DFT results

InGaAsSb (Pmm2) by MACE-MPA-0 (machine-learned potential) → bulk modulus 47 GPa
RbYOTe (Pmm2) by MACE-MPA-0 (machine-learned potential) → bulk modulus 26 GPa
ScTaAl2As2 (F222) by PET-OMAD-S (machine-learned potential) → bulk modulus 116 GPa
In$_3$Al$_3$PAs$_5$ (P3m1) by PET-OMAD-S (machine-learned potential) → bulk modulus 62 GPa